Computed values

DFT-r2SCAN predicts that Ni4Mn3Fe (I4/mmm, no. 139) (remark: doubtful: it relaxed to a cell whose proportions differ from the given one's by over 8%) has a bulk modulus of 152 GPa.